Simulation summary

- AgCuCl₂ (R3̄m): PET-OMat-S (machine-learned potential) V/N 19.1 Å3/atom
- PbRuPAs (P3m1): PBE V/N 24.8 Å3/atom
- SnMgO₂ (P4mm): LDA V/N 16.9 Å3/atom
- SrLa₂SnO₆ (P2₁/c), P = 1.5 GPa: SevenNet-0 (machine-learned potential) V/N 15.8 Å3/atom